First-principles data

MnRhSi [#62] | MACE-MPA-0 (machine-learned potential) | E_form -0.6 eV/atom
MoO12TeW2 [#47] | PBEsol | E_form -1.8 eV/atom
AlCuNi [#47] | PBEsol | E_form 0.1 eV/atom
B2C4Co19Lu5 [#191] | PBE | E_form -0.2 eV/atom
C2SiTa [#156] | PBE (remark: doubtful: it includes the strain energy of another functional's geometry) | E_form 0.0 eV/atom
CSi2O6 [C222] | SevenNet-0 (machine-learned potential) | E_form -2.1 eV/atom
zinc-blende vanadium(III) nitride [#216] | PET-OMAD-S (machine-learned potential) | E_form -1.0 eV/atom [observed: VN (face centred cubic, Fm-3m): formation enthalpy = -218 kJ/mol, or -1.13 eV/atom]
AlInN6Sc4 [#5] | PBEsol (remark: doubtful: it includes the strain energy of another functional's geometry) | E_form -1.5 eV/atom
SnCdS2 [P4mm] | PBE+D2 (remark: doubtful: it includes the strain energy of another functional's geometry) | E_form -0.3 eV/atom
CrHfN2 [#123] | PET-OMat-S (machine-learned potential) | E_form -1.1 eV/atom
GaIn5Sb6 [#115] | PET-MAD-S 1.6+D3(BJ) (machine-learned potential) | E_form -0.2 eV/atom
Pb2TiNbO6 [P4/mmm] | r2SCAN (remark: doubtful: it includes the strain energy of another functional's geometry) | E_form -2.4 eV/atom
ClTeY [#186] | PW91 (remark: doubtful: it includes the strain energy of another functional's geometry) | E_form -1.8 eV/atom
As2Ba2Cu3O2 [#139] | PBE (remark: doubtful: it includes the strain energy of another functional's geometry) | E_form -1.0 eV/atom
CrMnP2 [#58] | PBEsol | E_form -0.6 eV/atom
Cd2PbSeTe2 [#44] | SevenNet-0 (machine-learned potential) | E_form -0.5 eV/atom